First-principles data

Formula & System & Method & Remark & Adsorbate-induced vacuum level shift relative to the adsorbate-free surface [eV] \\
\hline
TMS-functionalized α-cristobalite SiO$_{2}$(101) with 2.4 O-TMS and 2.4 OH per nm² & intact adsorbed AlMe3, adsorption density 0.61 nm⁻² & r2SCAN on r2SCAN+rVV10 geometries & one of several forms of this termination & 0.36 \\